First-principles data

[r2SCAN-D4//ωB97X-D3(BJ)] gas-phase dissociative ionization e⁻ + TiCl2(NEtMe) → TiCl(NEtMe) + Cl⁺ + 2 e⁻ (remark: not checked against measurements): thermochemical threshold energy at 0 K = 18.00 eV
[PBE0-D3(BJ)//ωB97X-D3(BJ)] e + SiHCl2 → H + SiCl2+ + 2e (dissociative ionization, gas phase) (remark: not checked against measurements): thermochemical threshold energy at 0 K = 11.52 eV
[PBE0-D3(BJ)//ωB97X-D3(BJ)] gas-phase dissociative ionization e⁻ + C3H8 → iPr + H⁺ + 2 e⁻, parent molecule: propane: thermochemical threshold energy at 0 K = 17.60 eV
[PBE0-D3(BJ)//ωB97X-D3(BJ)] gas-phase electron-impact dissociative ionization IrCl(CO) + e⁻ → CO⁺ + IrCl + 2e⁻ (remark: not checked against measurements): thermochemical threshold energy at 0 K = 16.81 eV
[CCSD(T)//ωB97X-D3(BJ)] e + CF2Cl → Cl + CF2+ + 2e (dissociative ionization, gas phase) (remark: not checked against measurements): thermochemical threshold energy at 0 K = 13.39 eV
[PBE0-D3(BJ)//ωB97X-D3(BJ)] the gas-phase dissociative electron attachment e⁻ + TaF4(OSiMe3) → TaF3(OSiMe3) + F⁻ (remark: not checked against measurements): thermochemical threshold energy at 0 K = 2.78 eV
[r2SCAN-D4//ωB97X-D3(BJ)] the gas-phase ion-pair formation e⁻ + ZrCp2Me2 → ZrCpMe2⁺ + Cp⁻ + e⁻ (remark: not checked against measurements): thermochemical threshold energy at 0 K = 8.30 eV
[CCSD(T)//ωB97X-D3(BJ)] the gas-phase dissociative ionization e⁻ + MgH(NH2) → MgH⁺ + NH2 + 2 e⁻ (remark: not checked against measurements): thermochemical threshold energy at 0 K = 10.58 eV
[B2GP-PLYP-D3(BJ)//ωB97X-D3(BJ)] gas-phase dissociative ionization e⁻ + InMe(NEt2) → InMe⁺ + NEt2 + 2 e⁻ (remark: not checked against measurements): thermochemical threshold energy at 0 K = 8.40 eV
[ωB97M-V//ωB97X-D3(BJ)] Pt⁻ + O2CH channel in DEA to Pt(O2CH) in the gas phase (remark: not checked against measurements): thermochemical threshold energy at 0 K = 1.38 eV
[B2GP-PLYP-D3(BJ)//ωB97X-D3(BJ)] gas-phase dissociative ionization e⁻ + Al(NMe3) → Al + NMe3⁺ + 2 e⁻ (remark: not checked against measurements): thermochemical threshold energy at 0 K = 8.35 eV
[B2GP-PLYP-D3(BJ)//ωB97X-D3(BJ)] gas-phase dissociative electron attachment e⁻ + AlCl2(OtBu) → AlCl(OtBu) + Cl⁻ (remark: not checked against measurements): thermochemical threshold energy at 0 K = 1.47 eV
[B2GP-PLYP-D3(BJ)//ωB97X-D3(BJ)] gas-phase dissociative ionization e⁻ + CMe4 → CH2tBu + H⁺ + 2 e⁻, parent molecule: neopentane (remark: this method's mean absolute error is over its lab check's limit): thermochemical threshold energy at 0 K = 17.83 eV
[ωB97M-V//ωB97X-D3(BJ)] gas-phase electron-impact dissociative ionization AlF(OH) + e⁻ → F⁺ + Al(OH) + 2e⁻ (remark: not checked against measurements): thermochemical threshold energy at 0 K = 21.85 eV
[r2SCAN-D4//ωB97X-D3(BJ)] gas-phase electron-impact dissociative ionization SiHF2Cl + e⁻ → H⁺ + SiF2Cl + 2e⁻ (remark: not checked against measurements): thermochemical threshold energy at 0 K = 17.52 eV
[r2SCAN-D4//ωB97X-D3(BJ)] gas-phase electron-impact dissociative ionization SeH(SiH3) + e⁻ → H⁺ + Se(SiH3) + 2e⁻ (remark: not checked against measurements): thermochemical threshold energy at 0 K = 16.82 eV
[r2SCAN-D4//ωB97X-D3(BJ)] the gas-phase dissociative electron attachment e⁻ + RhH(CO)3 → Rh(CO)3 + H⁻ (remark: not checked against measurements): thermochemical threshold energy at 0 K = 2.28 eV
[B2GP-PLYP-D3(BJ)//ωB97X-D3(BJ)] the gas-phase dissociative ionization e⁻ + GaMe(NH3) → Ga(NH3) + CH3⁺ + 2 e⁻ (remark: not checked against measurements): thermochemical threshold energy at 0 K = 12.36 eV
[ωB97M-V//ωB97X-D3(BJ)] gas-phase dissociative electron attachment e⁻ + AcOtBu → tBu⁻ + OAc, parent molecule: tert-butyl acetate (remark: not checked against measurements): thermochemical threshold energy at 0 K = 3.93 eV
[ωB97M-V//ωB97X-D3(BJ)] gas-phase electron-impact dissociative ionization HfHCl3 + e⁻ → Cl⁺ + HfHCl2 + 2e⁻ (remark: not checked against measurements): thermochemical threshold energy at 0 K = 18.39 eV
[ωB97M-V//ωB97X-D3(BJ)] gas-phase DEA reaction IrF3(NH2) + e⁻ → IrF2(NH2)⁻ + F (remark: not checked against measurements): thermochemical threshold energy at 0 K = 1.45 eV
[r2SCAN-D4//ωB97X-D3(BJ)] dissociative electron ionisation of an isolated ZrH molecule (products: Zr, H⁺, 2 e⁻) (remark: not checked against measurements; a ground state's spin is unsure; an atom's spin-orbit lowering may be too small): thermochemical threshold energy at 0 K = 16.50 eV
[CCSD(T)//ωB97X-D3(BJ)] gas-phase dissociative ionization e⁻ + GeMe2I2 → GeMeI2⁺ + CH3 + 2 e⁻ (remark: not checked against measurements): thermochemical threshold energy at 0 K = 10.40 eV
[r2SCAN-D4//ωB97X-D3(BJ)] the gas-phase dissociative ionization e⁻ + MgF → Mg + F⁺ + 2 e⁻ (remark: not checked against measurements): thermochemical threshold energy at 0 K = 22.24 eV
[B2GP-PLYP-D3(BJ)//ωB97X-D3(BJ)] gas-phase DEA channel TaCl4(NSi2H6) + e⁻ → TaCl4 + NSi2H6⁻ (remark: not checked against measurements): thermochemical threshold energy at 0 K = 1.29 eV
[ωB97M-V//ωB97X-D3(BJ)] the gas-phase dissociative ionization e⁻ + SiH2(OH) → SiH(OH)⁺ + H + 2 e⁻ (remark: not checked against measurements): thermochemical threshold energy at 0 K = 10.93 eV
[PBE0-D3(BJ)//ωB97X-D3(BJ)] formation of the GeH2(NH2)⁺/NH2⁻ ion pair in electron collisions with free GeH2(NH2)2 molecules (remark: not checked against measurements): thermochemical threshold energy at 0 K = 9.80 eV
[r2SCAN-D4//ωB97X-D3(BJ)] gas-phase DEA reaction BO2 + e⁻ → BO⁻ + O (remark: not checked against measurements): thermochemical threshold energy at 0 K = 3.48 eV
[r2SCAN-D4//ωB97X-D3(BJ)] gas-phase dissociative electron attachment e⁻ + SnCl3(OPh) → SnCl2(OPh) + Cl⁻ (remark: not checked against measurements): thermochemical threshold energy at 0 K = -0.31 eV
[r2SCAN-D4//ωB97X-D3(BJ)] gas-phase dissociative ionization e⁻ + AcOnBu → nBu⁺ (rearranged) + OAc + 2 e⁻, parent molecule: butyl acetate: thermochemical threshold energy at 0 K = 10.37 eV
[ωB97M-V//ωB97X-D3(BJ)] neutral THF loss from gaseous AlF3(thf) upon electron attachment to give AlF3⁻, thf: tetrahydrofuran (remark: not checked against measurements): thermochemical threshold energy at 0 K = 0.83 eV
[ωB97M-V//ωB97X-D3(BJ)] gas-phase DI process e⁻ + InCl3(OH2) → 2e⁻ + InCl3⁺ + H2O (remark: not checked against measurements): thermochemical threshold energy at 0 K = 11.82 eV